Compound	Symmetry	Theory	Result
C₂₄H₂₆Cd₂N₄O₁₀	P-1, #2	r2SCAN+rVV10	elastic constant (C45) 1.1 GPa; elastic constant (C46) -5.2 GPa; elastic constant (C56) -0.5 GPa
MnSb₂Se₄	C2/m, #12	r2SCAN+rVV10	elastic constant (C46) -1.6 GPa